DFT results

Task: estimate the r2SCAN ΔSCF on r2SCAN+rVV10 geometries result for a surface O atom (bonded to Si, and to W of the adsorbate; 0.5 Å below the adsorbate-free surface's top heavy atom) beside reacted WF6 (split into F5W (on O) and F (on Si)) on amorphous SiO$_{2}$ with 4.1 OH groups/nm² (adsorbed at an areal density of 0.69/nm²) (remark: its lab check passed, but had no case like this; one small patch, and a learned potential made the glass; the surface is metastable, as it has a lower form; other products may be lower).
Answer: O 1s XPS binding energy referred to the vacuum level of the surface before adsorption and calibrated to a single measured peak 538.70 eV, E$_{B}$(O 1s) − E$_{B}$(substrate O 1s) 0.50 eV, O 1s initial-state shift vs. the substrate line 1.13 eV and final-state component of the O 1s CLS (referenced to the substrate line) -0.63 eV